Calculated properties

[DFT (PBEsol)] MgCdZn4O6 in P3m1: average electron effective mass = 0.14 m_0
[DFT (PBEsol)] aluminum(III) oxide in Pna2_1: average electron effective mass = 0.37 m_0
[DFT (PBEsol)] Pb2SSe in P-4m2 (remark: doubtful: the gap is so narrow that the bands may be inverted): average electron effective mass = 0.43 m_0
[r2SCAN+D3(BJ)] bismuth(III) bromide in P6_322, -4.5% equibiaxial strain in (0001), other strain components zero: average electron effective mass = 0.54 m_0
[DFT (PBEsol)] ordered Sc0.125Ga0.125Al0.75N in C2/m, +1.5% equibiaxial strain in (100), other strain components zero: average electron effective mass = 0.68 m_0
[DFT (PBEsol)] NaBeAs in F-43m: average electron effective mass = 0.36 m_0
[DFT (PBE)] KTlCl2 in P-3m1: average electron effective mass = 0.47 m_0
[DFT (PBE)] SnSiO4 in Imm2: average electron effective mass = 0.74 m_0
[DFT-LDA] GeHf2O6 in C222: average electron effective mass = 0.63 m_0
[DFT (PBEsol)] ordered Sn0.25Si0.75 in P3 (remark: doubtful: the gap is so narrow that the bands may be inverted): average electron effective mass = 0.28 m_0
[rev-vdW-DF2] ordered Ge1.5Si1.5N4 in Pm, under uniaxial strain of -0.5% in the [001] direction: average electron effective mass = 0.37 m_0
[PBE+D3(BJ)] ordered Cd0.5Hg0.5Cl0.75I1.25 in Pmm2, +2% isotropic strain within the (001) plane: average electron effective mass = 0.24 m_0